DFT results

ωB97X-D3(BJ) predicts that gaseous GaH(AsH3)⁺ (doublet, cation of: (arsine)hydridogallium) has a zero point energy (ZPE) of 0.824 eV, a min. harmonic vib. freq. of 40 cm^-1 and a highest harmonic frequency of 2386 cm^-1.